Calculated properties

| Formula | Symmetry | System | Functional | Remark | Magnetic moment [μB per atom] | expt. |
|---|---|---|---|---|---|---|
| chromium germanide CrGe2 | Pnma, #62 | (001) slab, 4.1 Å thin film | DFT-LDA | - | 1.0 | - |
| Ho-Au-Pb compound HoAuPb | F-43m, #216 | - | DFT (PBEsol) | - | 1.2 | - |
| H2CoO2 | P-3m1 | sheet, 1 layer | r²SCAN+rVV10 | - | 0.6 | - |
| Fe-Al compound Fe3Al2 | Fdd2, #43 | (100) slab, 4.3 Å thin film | DFT (PBEsol) | doubtful: the cell's symmetry or starting geometry may have kept it from a lower structure | 1.3 | - |
| lanthanum chromium iron boride La2CrFeB8 | Amm2, #38 | - | HSE06 hybrid DFT | - | 0.2 | - |
| Ti-Cr-Al-Ga compound Ti2Cr2Al7Ga5 | I-42m, #121 | - | DFT (PBEsol) | - | 0.2 | - |
| YNpSb2 | P4/mmm | - | PBEsol+SOC | - | 0.9 | - |
| Cs2LiCrBr6 | P-3m1 | - | HSE12s | - | 0.3 | - |
| FePt3Cu2 | Cmmm | - | WC | - | 0.6 | - |
| Rh-Pt-Ni compound RhPtNi2 | I-4m2, #119 | - | r2SCAN meta-GGA | - | 0.8 | - |
| ThCr2Si2-type Co2NdP2 | - | (100) slab, 7.6 Å thin film | DFT (PBEsol) | - | 0.6 | - |
| praseodymium cobalt germanide PrCoGe | P4/nmm, #129 | - | PBEsol+SOC | doubtful: the cells may be in different spin or electronic states, so their differences needn't come from the stated change | 0.8 | - |
| vanadium platinum selenide VPtSe4 | C2/m, #12 | - | HSE06+D3(BJ) | - | 0.2 | - |
| Co-Ni-Cu compound Co3NiCu4 | Fmm2, #42 | - | DFT (PBEsol) | - | 0.7 | - |
| HfVO4 | P2/c | - | HSE06 hybrid DFT | - | 0.2 | - |
| rubidium lithium titanium chloride Rb2LiTiCl6 | P-3m1, #164 | (10-10) slab, 18.1 Å thin film | HSE06 hybrid DFT | - | 0.1 | - |
| rubidium chromium vanadium chloride RbCrVCl6 | P312, #149 | (11-20) slab, 12.4 Å thin film | HSE12s | - | 0.7 | - |
| Rh-Pd-Ni compound RhPd4Ni4 | - | (100)-cut slab, thickness: approx. 8 Å, indexing: ordered cell, substitution: Au for outermost Ni | HSE06 hybrid DFT | - | 0.5 | - |
| Mn-Ni compound MnNi3 | I4/mmm, #139 | - | GAM | - | 1.4 | MnNi3 (Cu3Au type, Pm-3m): saturation moment per atom 1.1 μB (0 K, ordered) |
| Mn2GeSe4 | I-42m | (101) surface, 10.1 Å film | MGGAC | not the ground state | 1.4 | - |
| Fe-Co-Pt compound Fe3CoPt4 | P4/mmm, #123 | (110) slab, 7.6 Å thin film | HSE06 hybrid DFT | doubtful: the cells may be in different spin or electronic states, so their differences needn't come from the stated change | 1.8 | - |
| HfVS2Se2 | C2/m | - | HISS | - | 0.2 | - |
| Pt-Pd-Ni compound Pt3PdNi4 | P4mm, #99 | - | HSE06 hybrid DFT | doubtful: the cells may be in different spin or electronic states, so their differences needn't come from the stated change | 0.6 | - |
| Sc-Ti-Co compound ScTi2Co3 | P4/mmm, #123 | (110) slab, 8.4 Å thin film | DFT (PBEsol) | - | 0.0 | - |